Computed values

Crystal  Case  Method  Remark  d$_{min}$(Cu_ads-Cu_surf) [Å]  Minimum bond length from adsorbed-species copper to surface aluminum [Å]  Adsorbate Cu–I bond length [Å]
CuI adsorbed on Al-terminated θ-CuAl2(001) precovered with 6.2 C2H5 per nm²  1.46 nm² cell  rev-vdW-DF2  the surface itself rearranges; the layer rearranges into a higher form than its reference, and a lower one may exist; the layer has a lower arrangement that the search missed  2.36  2.58  2.45